α-cristobalite SiO$_2$(101) at a coverage of 4.9 NH$_2$ nm⁻², band of the antisymmetric N-H stretch of weakly hydrogen-bonded NH2 bonded to Si (2 modes per cell) at the reacting site after the step N-H* + HfCl4 → N-HfCl3* + HCl, 1.6 nm² per periodic cell; r²SCAN+rVV10 (remark: such values missed their lab check in r2SCAN+rVV10; one of several forms of this termination; the product may have lower forms); harmonic wave number of the lowest-energy mode in the band 3574 cm^-1; highest harmonic frequency in the band 3593 cm^-1
(NH$_2$ + H)/Si(100)-(2×1) with one pair on every dimer and all pairs oriented alike along the row, band of the wag of CH2 bonded to C and N (mixed with the umbrella of CH3 bonded to C; 3 modes per cell) at the reacting site after the step N-H* + Hf(NEtMe)4 → N-Hf(NEtMe)3* + HNEtMe, 1.2 nm² per periodic cell; r²SCAN+rVV10 (remark: the product may have lower forms); harmonic wave number of the lowest-energy mode in the band 1361 cm^-1; highest harmonic frequency in the band 1381 cm^-1
amorphous HfO$_2$ surface with 6.7 OH groups per nm², band of the symmetric C-H stretch of CH3 bonded to Si (3 modes per cell) at the reacting site after the step O-H* + SiMe3(NMe2) → O-SiMe3* + HNMe2, 1.2 nm² per periodic cell; r²SCAN+rVV10 (remark: such values missed their lab check in r2SCAN+rVV10; one small patch, and a learned potential made the glass; the product may have lower forms); harmonic wave number of the lowest-energy mode in the band 2994 cm^-1; highest harmonic frequency in the band 3009 cm^-1